r2SCAN+rVV10 run on Pt2VS6 in P-3m1 finished: formation energy from the elements = -0.7 eV per atom
DFT-PBEsol run on ordered In0.25Al0.75P0.25Sb0.75 in Pmm2 finished: atomic volume = 28 Å^3/atom
DFT-PBEsol run on NiCo2Ru in Cm, at 8 gigapascals finished: DOS within ~0.2 eV of E_F = 1.457 states/eV per atom, average v_F = 2.436 10⁵ m/s, spin polarization around the Fermi energy = -7.10 %, highest spin magnetic moment among all atomic sites = 1.103 μB
DFT-HSE06 run on wurtzite magnesium sulfide in P6_3mc finished: calculated direct band gap = 4.526 eV, E − E_ZB = -9.66 meV atom⁻¹
SevenNet-l3i5 (machine-learned potential) run on Sn2CoRhBa in P4/nmm finished: formation energy from the elements = -0.4 eV per atom
DFT-r2SCAN run on Co3Mn in R-3m finished: density = 8.248 g/cc, average distance from each atom to its closest neighbor = 2.514 angstrom, a = 5.029 angstrom, lattice parameter c = 19.17 angstrom, mean bond length between the Mn site and its 12 nearest neighbours = 2.546 angstrom
G0W0+BSE run on strontium tungstate in I4_1/amd finished: exciton binding energy (lowest direct state) = 2.092 eV, photon energy of the first optically allowed exciton resonance = 5.570 eV, index of refraction at 589 nm (excitons included) = 1.760 [experimental value: SrWO4 (I41/a): refractive index = 1.8618 (at 589 nm, in the basal plane)]
DFT-HSE06 run on Al4SiO8 in C2/m finished: smallest first-neighbour distance of silicon = 1.724 angstrom, largest Si–ligand distance in the first coordination shell = 1.850 angstrom
DFT (LDA) run on BrI in Cmcm, (001) plane strained biaxially by -2% finished: average electron effective mass = 0.88 mₑ
HSE06+BSE run on CaTiF6 in Fm-3m finished: exciton binding energy (lowest direct state) = 3.801 eV, photon energy of the first optically allowed exciton resonance = 4.510 eV, index of refraction at 589 nm (excitons included) = 1.561
WC run on CaLaNi4As4 in P4/mmm finished: DOS within ~0.2 eV of E_F = 0.539 states/eV per atom
DFT-HSE06 run on ordered Mg0.4Zn0.6S0.4Te0.6 in R3m, ε = -3% along [1-100], all other strain components zero finished: calculated direct band gap = 1.550 eV, energy difference ΔE with respect to the unstrained lattice = 6.776 meV atom⁻¹, uniaxial stress σ (positive in tension) = -2.624 GPa
PET-MAD-S 1.6 (machine-learned potential) run on Rb2PbHfSe4 in P-1, P-1 order finished: bulk modulus B_0 = 37 GPa
SevenNet-l3i5 (machine-learned potential) run on PbInScBr6 in P312 finished: bulk modulus B_0 = 10 GPa
DFT-PBEsol run on GaPtCo2Ge in Amm2, at 6 gigapascals finished: DOS within ~0.4 eV of E_F = 0.931 states/eV per atom, highest spin magnetic moment among all atomic sites = 1.214 μB
optB88-vdW run on SnIn4Cu3 in P4mm (remark: doubtful) finished: DOS within ~0.2 eV of E_F = 0.352 states/eV per atom
DFT-PBEsol run on GaBiSe2 in C2/c finished: DOS within ~0.4 eV of E_F = 0.178 states/eV per atom
WC run on Ga4CdSb4Se in R3m, (0001) plane strained biaxially by +0.8% finished: calculated energy band gap = 0.0 eV
DFT-PBEsol run on Pd5Pt2Fe2Mn in P4/mmm finished: DOS within ~0.2 eV of E_F = 0.920 states/eV per atom, spin polarization around the Fermi energy = -17.56 %, highest spin magnetic moment among all atomic sites = 3.711 μB
MVS run on GaAl2In3N5As in Cm, ε = -1.5% along [010], all other strain components zero finished: DOS within ~0.4 eV of E_F = 0.072 states/eV per atom
DFT-r2SCAN run on Nb2TiGe in Cmcm finished: bulk modulus B_0 = 165 GPa
DFT-PBEsol run on ordered MgSi0.5Ge0.5O3 in P1, uniaxial strain ε = +1.5% along [001] (remark: doubtful: it relaxed to a cell whose proportions differ from the given one's by over 8%) finished: average electron effective mass = 0.37 mₑ
OFR2 run on ZrLaAs2 in R-3m (remark: doubtful: it includes the strain energy of another functional's geometry) finished: formation energy from the elements = -1.5 eV per atom
DFT-PBEsol run on Co4CuNi2Pt in P4mm (remark: doubtful) finished: Voigt–Reuss–Hill shear modulus = 108.9 GPa, Voigt-Reuss-Hill Poisson ratio ν_VRH = 0.293